- BaPd2Zn3 (space group Cmcm): r2SCAN L* value 83, color coordinate a* -1, b* (CIELAB color) 5, C* (CIELAB color) 5
- palladium ditelluride (space group C2/m): r2SCAN+rVV10 L* value 84, color coordinate a* 0.00, b* (CIELAB color) 5, C* (CIELAB color) 5
- Y4InS2 (space group Cmcm): r2SCAN+rVV10 L* value 73, color coordinate a* -3, b* (CIELAB color) 6, C* (CIELAB color) 7
- MgZn3 (space group P63/mmc): r2SCAN L* value 87, color coordinate a* 4, b* (CIELAB color) -4, C* (CIELAB color) 5
- Ca2B5 (space group C2/c): r2SCAN L* value 67, color coordinate a* -2, b* (CIELAB color) 3, C* (CIELAB color) 4
- ThNi4Cd (space group F-43m): r2SCAN L* value 77, color coordinate a* 1, b* (CIELAB color) 5, C* (CIELAB color) 5
- PtCrO4 (space group I41md): r2SCAN L* value 58, color coordinate a* -4, b* (CIELAB color) 0.00, C* (CIELAB color) 4
- Mg8ZnGa2 (space group Immm): r2SCAN L* value 91, color coordinate a* 0.00, b* (CIELAB color) -2, C* (CIELAB color) 2
- Zr4NbRh3 (space group P4/mmm): r2SCAN L* value 80, color coordinate a* 2, b* (CIELAB color) 11, C* (CIELAB color) 11
- ScZr2Ni (space group Cmcm): r2SCAN L* value 82, color coordinate a* -1, b* (CIELAB color) 3, C* (CIELAB color) 4
- Sc3Ir3Ge2B (space group P-62m): r2SCAN L* value 76, color coordinate a* 1, b* (CIELAB color) 11, C* (CIELAB color) 11
- Rh3B2 (space group Fdd2): r2SCAN L* value 77, color coordinate a* 2, b* (CIELAB color) 4, C* (CIELAB color) 4